First-principles data

Fe on Zn's site in Sr2ZnBiP (P21/m) was studied in r2SCAN+rVV10 with HSE06 band edges, where its emission FWHM at room temperature for hole capture in charge state -1 equals 0.24 eV.
The (10-12) surface of SrCaCu2As2 (P-3m1, trigonal) (As termination above Cu) was studied in r²SCAN, where its azimuthally averaged tensile surface stress equals 0.1 N/m.
Within r2SCAN with HSE06 band edges, Ca-site Li in CaGeO3 perovskite (Pnma, orthorhombic) is found to have a (-/0) charge transition level above the VBM of 0.91 eV and a (-/0) charge transition level below the CBM of 2.98 eV.
Within r²SCAN, interstitial Ge diffusion in 4H-SiC (neutral) (remark: this method missed its lab check) is found to have an Em in the (0 0 1) plane of 1.94 eV.
A pair made of an O monovacancy and Al-site Ga in θ-Al2O3 was studied in HSE, where its pair binding energy (Ga(Al)^{×} + V(O)^{×} -> (Ga(Al)-V(O))^{×}, > 0 is attractive) equals 1.28 eV, its pair binding energy (Ga(Al)^{×} + V(O)′ -> (Ga(Al)-V(O))′, > 0 is attractive) equals 1.47 eV and its pair binding energy (Ga(Al)^{×} + V(O)′ + e⁻ -> (Ga(Al)-V(O))′′, > 0 is attractive) equals 1.64 eV.
A neutral O monovacancy in Lu2WO6 (P2/c, monoclinic) (4g position, fractional coordinates 0.35, 0.03, 0.07, O-rich chemical potential) was studied in r²SCAN, where its ΔEf equals 5.62 eV.
The (001) surface of AgZn2GaS4 (I-42m) (ending in half a plane of Zn over 2 S) was studied in r²SCAN, where its surface formation energy equals 0.63 J m-2.
Within HSE, Sn vacancy in Zn2SnSe4 (I-4) (remark: further charges may be stable) is found to have a (+/2+) charge transition level above the VBM of 0.76 eV, a (+/2+) charge transition level below the CBM of 1.01 eV, a (0/+) charge transition level above the VBM of 1.11 eV, a (0/+) charge transition level below the CBM of 0.66 eV, a (-/0) charge transition level above the VBM of 1.51 eV and a (-/0) charge transition level below the CBM of 0.26 eV.